{"formula": "SrMg4Sn2(221) surface", "sg": "P4_2/mnm", "xc": "r2SCAN meta-GGA", "workfunction [eV]": 3.7}
{"formula": "Er2FeOs3", "sg": "P63/mmc", "xc": "r2SCAN meta-GGA", "remark": "4f moments left out", "net spin moment [Bohr magnetons per atom]": 0.4}